Simulation summary

Q: What does optB88-vdW on rev-vdW-DF2 geometries give for an ordered monolayer of the thiol C12H10S (R-SH → RS* + H*, R = biphenyl-4-yl, H* on a surface anion) on bare GaN(10-10) surface (remark: not checked against measurements; a small difference, which magnifies errors)?
A: The reaction energy per added molecule (on going from 2.43 to 3.04 per nm², negative if favourable) is -3.6 eV and the reaction energy per added molecule (on going from 3.04 to 4.06 per nm², negative if favourable) is -3.6 eV.

Q: What does LAK ΔSCF on r2SCAN geometries give for a Zn atom (neighbours O at 1.94, 2.02, 2.05 and 2.23 Å; H at 1.66 Å; nearest metal In at 2.90 Å; 1.66 Å from the defect) at an O vacancy holding two H (charge 0; as two H on metals; the missing O was bonded to 2 In and 1 Zn; nearest metals Zn at 1.8 Å, In at 1.9 Å, In at 2.4 Å, In at 3.1 Å and Zn at 3.6 Å) in amorphous InZnO_x (In/Zn = 1/2) (remark: not checked against measurements; a learned potential made the glass)?
A: The core-level Zn 2p binding-energy shift (relative to its element's mean in the defect-free film) is 0.04 eV.

Task: estimate the r2SCAN+rVV10 result for the reaction Si-Si + NH3 → Si-NH2 + H-Si of one molecule with one Si-Si bond in amorphous Si52N56H16 (a model of Si-rich SiN:H at 13 at.% H concentration) (Si–Si bond length 2.34 Å (typical), attacked Si with 3 N and 1 Si neighbours, leaving Si with 2 N and 2 Si neighbours at 98°, 118° and 121° to the bond, molecule beside the bond before reacting) (remark: the glass is a bond-switching model; other bonds change too).
Answer: Bader charge of the attacked Si 2.12 e, Bader charge of the leaving Si 1.67 e, Bader charge of the molecule's N -1.40 e and Bader charge of the transferred H 0.47 e

Q: What does HISS give for Li on Ga's site next to interstitial H in β-Ga2O3 (space group C2/m) (on the Ga site with 4 O neighbours at a mean 1.84 Å, net spin 2 μB at charge +1 and 1 μB at charge 0) (remark: such values missed their lab check)?
A: The vertical emission energy if radiative (electron capture at charge +1) is 2.23 eV and the vertical photoionization energy (electron release from charge 0) is 5.11 eV.

Q: What does r2SCAN+rVV10 give for the band of the bend of OH bonded to two Hf (the higher in wavenumber of 2 such; one mode per cell) at the reacting site before the step O-H* + Ru(EtCp)(dmpd) → O-Ru(EtCp)* + Hdmpd (dmpd = 2,4-dimethylpentadienyl) on hydroxylated m-HfO2(-111) with 2.3 terminal and 2.3 bridging OH groups per nm² (1.3 nm² surface cell) (remark: not checked against measurements)?
A: The infrared intensity (per cell, field normal to the surface) is 0.4 km/mol.

Task: estimate the r2SCAN result for an O atom (neighbours Zn at 1.92 Å (which has 3 O), In at 1.99 Å (5 O), In at 2.15 Å (6 O); 2.84 Å from the defect) at interstitial H (charge -1; as H on metal; nearest metals Zn at 1.7 Å, Zn at 1.7 Å, Ga at 2.6 Å, Ga at 3.1 Å and In at 3.3 Å) in a-In–Ga–Zn–O with cation ratio In:Ga:Zn = 1:4:1 (remark: such values missed their lab check; a learned potential made the glass; usually not the lowest form at this charge).
Answer: quadrupole coupling C_Q of ¹⁷O 4.67 MHz and field-gradient asymmetry η 0.80

Task: estimate the r2SCAN+rVV10//rev-vdW-DF2 result for the Ru(dmbd)(CO)3* → Ru(CH3C(CH2)C(CH2)CH2)(CO)3* + H* step on a ruthenium(10-15) surface precovered with 5.9 CO per nm² (1.69 nm² cell, dmbd: 2,3-dimethylbutadiene) (remark: the same calculation in rev-vdW-DF2 missed its lab check on clean surfaces' barriers).
Answer: activation barrier from the adsorbed reactant 0.35 eV

Task: estimate the detailed balance with unit sticking on optB88-vdW//rev-vdW-DF2 result for Al(dmap)Cl2 adsorbed on Al-terminated Ni2Al3(10-11) (dmap: 1-dimethylamino-2-propoxide) (remark: the same calculation in rev-vdW-DF2 missed its lab check on binding energies).
Answer: log10 of the desorption rate constant in s⁻¹ (200 °C) -4.6, log10 of the desorption rate constant in s⁻¹ (300 °C) -0.7 and log10 of the desorption rate constant in s⁻¹ (400 °C) 2.0

Q: What does PBEsol give for Mn at the Σ3 (111)[1-10] symmetric tilt grain boundary in fcc Ir (one solute atom per 0.77 nm²) (remark: only its sign in r2SCAN was checked against measurements)?
A: The Rice-Wang change in the work of separation per solute atom (negative if embrittling) (solute at its most stable site on either fracture surface) is -0.13 eV.

Task: estimate the r2SCAN result for a Ga atom (bonded to 4 O and 1 H; to 5 O without the defect; 1.74 Å from the defect) at an O vacancy holding two H (charge 0; as two H on metals; the missing O was bonded to 3 Ga; nearest metals Ga at 1.7 Å, Ga at 1.9 Å, Ga at 2.1 Å, Zn at 2.9 Å and Ga at 3.0 Å) in amorphous GaZnO_x (Ga/Zn = 5/1) (remark: not checked against measurements; a learned potential made the glass; with the core hole its sign may differ).
Answer: initial-state Ga 1s binding-energy shift (relative to its element's mean in the defect-free film) 0.05 eV and initial-state Ga 1s binding-energy shift (relative to the same atom without the defect) 0.30 eV

Task: estimate the r2SCAN+rVV10 result for the etch step *PH2 + *PH → *P + PH3(g) (PH3 forming from PH2 and a neighbouring PH; once the site has reacted with 3 HCl) on bare InP(110) surface (1.47 nm² supercell) (remark: not checked against measurements; a higher saddle may lie on the way; the initial surface may have a lower form; the reference surface relaxed to a lower form; the saddle covers only a later part of the step; the saddle covers only part of the step).
Answer: reverse barrier (from the adsorbed products) 0.26 eV

Task: estimate the LAK on r2SCAN geometries result for an O atom (bonded to 2 Ga and 1 Zn; 2.95 Å from the defect) at an O vacancy holding one H (charge +1; as H on metal; the missing O was bonded to 3 Ga; nearest metals Ga at 1.8 Å, Ga at 1.9 Å, Ga at 2.9 Å, Ga at 3.5 Å and Zn at 3.5 Å) in amorphous GaZnO_x (Ga/Zn = 2/1) (remark: such values missed their lab check; a learned potential made the glass).
Answer: quadrupole coupling C_Q of ¹⁷O 5.67 MHz

Task: estimate the r2SCAN result for an O atom (bonded to 3 In and 1 Zn; 2.82 Å from the defect) at interstitial H (charge +1; as a hydroxyl; nearest metals Ga at 2.5 Å, In at 2.6 Å, In at 2.8 Å, In at 3.1 Å and In at 3.3 Å) in a-In–Ga–Zn–O with cation ratio In:Ga:Zn = 3:2:1 (remark: such values missed their lab check; a learned potential made the glass).
Answer: quadrupole coupling C_Q of ¹⁷O -2.50 MHz and field-gradient asymmetry η 0.75

Task: estimate the result of a mean-field microkinetic model on rev-vdW-DF2 (worse than guessing on published processes) for thermal ALD of Al3Ti on Al-terminated Al3Ti(110) from Ti(N(CH3)2)3Cp, then Al(CH3CH(CH2)CH3)3 (doses: 10 Pa for 2 s then 100 Pa for 10 s, with 5 s purges) (remark: this model missed its lab check; the model has no sink for the precursor's carbon, so any that stays limits growth; the cycles deposit an excess of the co-reactant's metal, with solid AlN favoured; the co-reactant alone keeps depositing its own metal; not yet steady).
Answer: net Al growth per cycle (300 °C) 4200 atoms/nm², net Ti growth per cycle (300 °C) 0.00 atoms/nm², net Al growth per cycle (400 °C) 47000 atoms/nm² and net Ti growth per cycle (400 °C) 0.00 atoms/nm²

Task: estimate the DD-PBE0 on HSE06 geometries result for a Na_Zn-N_O pair in wurtzite zinc monoxide (space group P6_3mc) (charge -1, spin 1/2, about C3v symmetry, nucleus: O with 4 Zn at 1.96 to 2.01 Å, 3.01 Å from the atom with the most spin, mean of 3 alike).
Answer: isotropic ¹⁷O hyperfine coupling a -12.4 MHz, axial ¹⁷O hyperfine coupling b (A∥ = a + 2b) -4.33 MHz, quadrupole coupling eQVzz/h of ¹⁷O 0.48 MHz and net spin on the atom (in its Voronoi cell) 0.023 electrons

Q: What does PBE0-D3(BJ) on r2SCAN+rVV10 geometries give for one Xe atom in Si46N32C26H28 model of a-SiCN:H at 21 at% H (at one cell's bottleneck, in a ring of 10 Si, 6 C and 4 N atoms, centred 1.83 Å from the nearest atom of the undisturbed glass, closest contact Xe to H 2.49 Å) (remark: not checked against measurements; the glass is a bond-switching model; counted from a lower form of the glass)?
A: The barrier to diffusion (highest point of the easiest path through the glass, relative to the lowest site) is 1.71 eV.

Q: What does r2SCAN on HSE06 geometries give for a Si_Al-C_Al pair in alpha-aluminum(III) oxide (charge -1, spin 1/2, about C1 symmetry, nucleus: O with 1 C at 1.41 Å and 2 Al at 1.83 to 2.10 Å, 1.41 Å from the atom with the most spin) (remark: in a test radical the isotropic part was over 25% off the all-electron value)?
A: The isotropic ¹⁷O hyperfine coupling a is -27.9 MHz and the axial ¹⁷O hyperfine coupling b (A∥ = a + 2b) is -14.4 MHz.

Task: estimate the r2SCAN+rVV10 on rev-vdW-DF2 geometries result for an ordered monolayer of the phosphonic acid C8H19O3P (R-PO(OH)2 → RPO3* + H2, R = octyl) on bare NiAl(110) (remark: not checked against measurements; a small difference, which magnifies errors; at one density or more, the molecules pull a cation off the surface, and may etch it).
Answer: reaction energy per added molecule (on going from 3.46 to 4.33 per nm², negative if favourable) -0.1 eV

Task: estimate the r2SCAN result for an As vacancy near the interface of pseudomorphic In0.5Ga0.5As on InP(001) (In0.5Ga0.5As side of interface 1, d = 6.6 Å, NN = 2 Ga + 2 In) (remark: one site in one model; one charge is only metastable; the defect moves or rebonds away from this site; not converged with the cell's size; the same calculation in HSE06 missed its lab check).
Answer: transition level above valence band of In0.5Ga0.5As (-1/-3) 0.81 eV and transition level above valence band of In0.5Ga0.5As (-2/-3) 0.75 eV

Task: estimate the r2SCAN ΔSCF on r2SCAN+rVV10 geometries result for a C atom (in C9H17N2Zr; bonded to H, 2 C and Zr; one of 5 alike) of the adsorbed product of the step Si-H* + ZrCp(NMe2)3 → Si-Zr(C5H5)(NMe2)2* + HNMe2 on H-terminated Si(100)-(2×1) (one H per dimer atom) (adsorption density 0.85 nm⁻²) (remark: not checked against measurements; the product may have lower forms).
Answer: core-level C 1s binding-energy shift (relative to C bonded to H, 2 C and Zr in gaseous ZrCp(NMe2)3) -0.13 eV, initial-state part of the C 1s shift (relative to C bonded to H, 2 C and Zr in gaseous ZrCp(NMe2)3) 1.03 eV and final-state (screening) part of the C 1s shift (relative to C bonded to H, 2 C and Zr in gaseous ZrCp(NMe2)3) -1.16 eV

Task: estimate the ωB97M-V/SMD//B3LYP-D4 result for oxidation of the Si-H bond of Si(OSiH3)(SiH3)2-H by ClO⁻ in aqueous solution, Si(OSiH3)(SiH3)2-H modelling native SiOx on Si (stepwise oxidative pathway, 1 M etchant, 3 added explicit waters) (remark: this method missed its lab check; no saddle was found, so a constrained structure stands in for it; in ωB97M-V/SMD it lies below a neighboring minimum, so is no barrier from that side).
Answer: Gibbs energy of the first transition state relative to the separated reactants (Si-O forms, 25 °C) 22.7 kJ/mol

Task: estimate the HSE06 ΔSCF on r2SCAN geometries result for Al on B's site next to C on N's site in h-BN (space group P63/mmc) (at the measured lattice, charge +1, atom: B with 2 N at 1.42 to 1.45 Å and 1 C at 1.50 Å, 1.5 Å from the defect) (remark: such values missed their lab check, which had only other elements).
Answer: core-level B 1s binding-energy shift (relative to the perfect crystal) 0.34 eV

Q: What does HSE06-D3(BJ)//r2SCAN+rVV10 give for the reaction ZnEt2 → ZnEt* + Et* (dissociative adsorption) on monolayer MoS2, with one top S in 16 missing (1.40 nm² supercell) (remark: not checked against measurements)?
A: The adsorption energy before reaction (negative if bound) is -0.83 eV and the reaction energy (from the separated reactants to the product, at the best site found) is -0.25 eV.

Q: What does PBEsol give for Mg_C in cubic diamond (carbon) (charge-neutral, N↑ − N↓ = 2) (remark: rough, as its spin state depends on the k-points)?
A: The distance from Mg to C (the nearest C) is 1.83 Å and the distance from Mg to C (the 2nd to 4th nearest C) is 1.86 Å.